Calculated properties

* In3NiCo2 (space group #12): HSE06 E_f 0.4 eV atom⁻¹
* MgCN2 (space group #166): rVV10 (remark: doubtful: it includes the strain energy of another functional's geometry) E_f -0.8 eV atom⁻¹ [observed: formation enthalpy -61 kcal/mol (298 K)]
* L12 NiAu3 (space group Pm-3m): LDA E_f 0.1 eV atom⁻¹
* ordered Ge3.5Si1.5C2 (space group #160): rev-vdW-DF2 E_f 0.5 eV atom⁻¹
* TiNb2Si2 (space group P4/mbm): MS2 E_f -0.7 eV atom⁻¹
* M'-TaLuO4: MACE-MPA-0+D3(BJ) (machine-learned potential) E_f -3.5 eV atom⁻¹
* ordered Mg0.25Zn0.75S0.5Se0.5 (space group #160): LDA (remark: doubtful: it includes the strain energy of another functional's geometry) E_f -0.7 eV atom⁻¹
* Hg4Cd3ZnMg4 (space group #215): PBEsol E_f 0.0 eV atom⁻¹